Calculated properties

compound  space group  case  theory  remark  mean outward shift of the defect site's first shell of neighbours [Å]  largest shift of a host atom [Å]
orthorhombic In4P2AsSb  Amm2  neutral indium-on-antimony antisite (In_{Sb}), calculated in a cell of 32 atoms  r²SCAN  -  0.003  0.267
alpha-FeBiO3  -  neutral bismuth vacancy (V_{Bi}), calculated in a cell of 30 atoms  r²SCAN  -  0.261  0.344
monoclinic Ga2Se3  -  neutral gallium vacancy (V_{Ga}) (site 2 of 2), calculated in a cell of 30 atoms  PBEsol  -  -0.339  1.049
rhombohedral TaZrC2  R-3m  neutral carbon vacancy (V_{C}), calculated in a cell of 28 atoms  PBE  -  0.088  0.111
rhombohedral AlGa2InO6  R3  neutral gallium vacancy (V_{Ga}) (site 2 of 2), calculated in a cell of 40 atoms  PBE  -  0.190  0.432
Mn2PtNi5  P4/mmm  neutral Pt vacancy, 32-atom cell  PBEsol  -  -0.057  0.097
tetragonal Cd2TeSe  P-4m2  neutral selenium vacancy (V_{Se}), calculated in a cell of 32 atoms  PBE  -  0.024  0.772
tetragonal AlIn2As3  I-4m2  neutral indium vacancy (V_{In}), calculated in a cell of 30 atoms  r²SCAN  -  -0.302  0.392
trigonal Ga3InSe2S2  P3m1  neutral selenium vacancy (V_{Se}) (site 2 of 2), calculated in a cell of 32 atoms  PBE+D3(BJ)  -  -0.208  0.216
monoclinic SnGeS2Se2  C2/m  neutral selenium vacancy (V_{Se}), calculated in a cell of 36 atoms  r²SCAN+D3(BJ)  -  0.242  0.348
TiSiC2  P63mc  neutral Si-on-C antisite (next to 3 Si and 1 Ti), 32-atom cell  PBEsol  -  0.282  0.724
MgSnN2  P-6m2  neutral Sn vacancy, 32-atom cell  PBE  -  0.108  0.154
Ti2PtNiSi2  Pmn21  neutral Pt vacancy, 24-atom cell  PBEsol  -  -0.066  0.255
monoclinic Al5In2P7  Cm  neutral indium vacancy (V_{In}) (site 1 of 2), calculated in a cell of 42 atoms  PBE  -  -0.286  0.424
PbFCl-type ZrOS  -  neutral zirconium vacancy (V_{Zr}), calculated in a cell of 24 atoms  r²SCAN  -  0.177  0.177
rhombohedral Nb3TaC3  R3m  neutral tantalum vacancy (V_{Ta}), +1.5% biaxial strain in the (0001) plane of the ordered structure, 28-atom supercell  PBE  -  -0.002  0.115
RuPdZnPb  P4mm  neutral Zn-on-Pb antisite, 32-atom cell  PBEsol  -  -0.063  0.120
4H-MnBaO3  -  neutral barium vacancy (V_{Ba}) (site 2 of 2), calculated in a cell of 40 atoms  PBEsol  not the ground state  0.022  0.260
monoclinic MoWGe2Si2  Cm  neutral tungsten-on-molybdenum antisite (W_{Mo}), calculated in a cell of 36 atoms  PBE  -  0.003  0.006
WMoS2Se2  P3m1  neutral Se-on-W antisite (next to 6 S), 36-atom cell  PBE+D3(BJ)  -  0.119  0.170
monoclinic Sn3GeSi8  Cm  neutral silicon vacancy (V_{Si}) (site 1 of 8), calculated in a cell of 36 atoms  PBEsol  -  -0.384  1.188
GeSi3  P-4m2  neutral Ge vacancy, 64-atom cell  PBEsol  -  -0.385  0.462
orthorhombic TiHfO4  Pmc21  neutral titanium-on-hafnium antisite (Ti_{Hf}), calculated in a cell of 24 atoms  PBE  -  -0.096  0.247
monoclinic In2PAs  Cm  neutral phosphorus vacancy (V_{P}) (site 2 of 3), calculated in a cell of 24 atoms  PBE  -  -0.133  0.556
orthorhombic Ga5BAs6  Pmm2  neutral gallium vacancy (V_{Ga}) (site 3 of 3), calculated in a cell of 24 atoms  PBEsol  -  -0.317  0.326
trigonal ZnCdMg2O4  P3m1  neutral cadmium vacancy (V_{Cd}), calculated in a cell of 32 atoms  PBEsol  -  0.086  0.292
trigonal AlGaIn2N4  P3m1  neutral indium-on-gallium antisite (In_{Ga}) (site 2 of 2), calculated in a cell of 48 atoms  PBEsol  -  0.161  0.167
TaNbC  P3m1  neutral Nb vacancy, 27-atom cell  PBEsol  -  0.059  0.059
tetragonal PbGe3  P-4m2  neutral germanium vacancy (V_{Ge}) (next to 4 Ge), calculated in a cell of 32 atoms  PBE  -  -0.582  0.627
rhombohedral Al3InO6  R3  neutral oxygen vacancy (V_{O}) (3-fold site), calculated in a cell of 40 atoms  PBE  -  0.115  0.347
trigonal NbTaTiC3  P3m1  neutral niobium vacancy (V_{Nb}), calculated in a cell of 24 atoms  PBEsol  -  0.034  0.064
InTi2C MAX phase  -  neutral titanium-on-indium antisite (Ti_{In}), calculated in a cell of 32 atoms  PBEsol  -  -0.009  0.026